First-principles data

| Formula | Case | Theory | Remark | Work function of the uncoated surface [eV] |
|---|---|---|---|---|
| bare Ta(110) substrate | ordered monolayer of the amine C10H6F17N (R-NH2 → RNH2*, R = 1H,1H,2H,2H-perfluorodecyl), Γ = 3.72 molecules nm⁻², 2/cell | optB88-vdW on rev-vdW-DF2 geometries | not checked against measurements; noisy by about 0.05 eV | 4.99 |